At the a mean-field microkinetic model on RPBE//rev-vdW-DF2 (worse than guessing on published processes) level, thermal ALD of Ru on Ru(0001) from Ru(cymene)(tmm), then O3, then H2 (doses: 10 Pa for 2 s then 100 Pa for 10 s then 100 Pa for 10 s, with 5 s purges, cymene: p-cymene, tmm: trimethylenemethane) (remark: this model missed its lab check; the model has no sink for the precursor's carbon, so any that stays limits growth; no growth of Ru, with solid RuO2 favoured; that may be false, as this functional puts deposition too far uphill) shows a net growth per cycle (GPC) of Ru at 100 °C of 0.00 atoms/nm².